Calculated properties

r²SCAN-D4//ωB97X-D3(BJ) run on protonolysis reaction AlCl2F(g) + HCl(g) → AlCl3(g) + HF(g) finished: reaction enthalpy at 298 K = 26.7 kJ/mol
r²SCAN-D4//ωB97X-D3(BJ) run on gas-phase reaction Ir(acac)(COD) + SiH2Cl2 → IrH(SiHCl2)(acac)(COD), acac: acetylacetonate, cod: 1,5-cyclooctadiene (remark: the same calculation in ωB97M-V missed its lab check on transition metals' reaction enthalpies) finished: reaction enthalpy at 298 K = -79.0 kJ/mol
CCSD(T)//PBE0-D3(BJ) run on gas-phase reaction CoF2 + NH3 → CoF(NH2) + HF (remark: not checked against measurements; the program warned about an electronic state) finished: reaction enthalpy at 298 K = 56.4 kJ/mol
ωB97M-V//ωB97X-D3(BJ) run on protonolysis reaction Ga(OH)2F(g) + H2O(g) → Ga(OH)3(g) + HF(g) finished: reaction enthalpy at 298 K = 26.2 kJ/mol, Gibbs energy of reaction at 100 °C and 1 bar = 30.8 kJ/mol, Gibbs energy of reaction at 200 °C and 1 bar = 31.8 kJ/mol, Gibbs energy of reaction at 300 °C and 1 bar = 32.7 kJ/mol, Gibbs energy of reaction at 400 °C and 1 bar = 33.5 kJ/mol
PBE0-D3(BJ)//ωB97X-D3(BJ) run on gas-phase abstraction Ti(N(CH3)2)2Cl2 + SiCl3 → Ti(N(CH3)2)2Cl + SiCl4 (remark: the same calculation in ωB97M-V missed its lab check on transition metals' reaction enthalpies) finished: reaction enthalpy at 298 K = -15.0 kJ/mol
r²SCAN-D4//ωB97X-D3(BJ) run on protonolysis reaction Si(CH3)4(g) + PH3(g) → CH3Si(CH3)2PH2(g) + CH4(g) finished: reaction enthalpy at 298 K = -25.9 kJ/mol
PW6B95-D3(BJ)//ωB97X-D3(BJ) run on protonolysis reaction W(CH3)5Cl(g) + HCl(g) → W(CH3)4Cl2(g) + CH4(g) (remark: the same calculation in ωB97M-V missed its lab check on transition metals' reaction enthalpies) finished: reaction enthalpy at 298 K = -141.3 kJ/mol
PW6B95-D3(BJ)//ωB97X-D3(BJ) run on vapor-phase ligand metathesis of WH(O)2Cl with SiH4 giving WH2(O)2 and SiH3Cl (remark: not checked against measurements) finished: reaction enthalpy at 298 K = 68.6 kJ/mol